Calculated properties

crystal  space group  method  isotropic aggregate VP [km s⁻¹]  S-wave velocity of the polycrystalline material [km s⁻¹]  elastic Debye temperature θD [K]
V₄WZr  F4̄3m  PET-OMat-S (machine-learned potential)  4.816  1.805  245.3